orthorhombic potassium peroxydicarbonate (space group P2_12_12, No. 18) / r²SCAN / calculated density: 2.28 g/cm^3 / energy relative to competing phases: 72 meV atom⁻¹ / crystal binding energy relative to isolated atoms: 4.92 eV per atom
monoclinic Cu2O5Se (space group C2/c, No. 15) / r²SCAN+U / largest altermagnetic splitting between spin-up and spin-down bands: 0.37 eV / mean altermagnetic spin-splitting energy ⟨ΔE⟩: 0.074 eV / stabilization energy of the best altermagnetic state over the best non-altermagnetic state: 1.5 meV per magnetic atom